Task: estimate the r2SCAN+rVV10 result for a W_As center in monoclinic arsenic telluride (4i lattice site, nearest-neighbour shell of 6 Te atoms, mean separation 2.87 Å) (remark: the spin is unsure; this charge state isn't settled).
Answer: W local moment for q = +2 (PAW sphere) 0.90 Bohr magnetons and W local moment for q = +1 (PAW sphere) 1.51 Bohr magnetons

Task: estimate the r²SCAN result for a W_Al center in monoclinic ordered Sc0.125Al0.875N (space group No. 8) (ordered compound, not a random alloy, Wyckoff site 2a, 4 × N at d_avg = 1.91 Å) (remark: the spin is unsure).
Answer: W local moment for q = +1 (PAW sphere) 1.56 Bohr magnetons, W local moment for q = -1 (PAW sphere) 1.37 Bohr magnetons and W local moment for q = -2 (PAW sphere) 1.63 Bohr magnetons

Task: estimate the r²SCAN result for a W_i center in B-tantalum pentoxide (remark: the spin is unsure; a lower state may be missing).
Answer: W local moment for q = +1 (PAW sphere) 0.66 Bohr magnetons

Task: estimate the r²SCAN result for W on Pb's site in Pb2ZrTiO6 (space group R3m) (on the 3a site with 9 O neighbours at a mean 2.77 Å) (remark: the spin is unsure).
Answer: W local moment for q = +3 (PAW sphere) 0.81 Bohr magnetons, W local moment for q = +2 (PAW sphere) 1.61 Bohr magnetons and W local moment for q = -2 (PAW sphere) 1.56 Bohr magnetons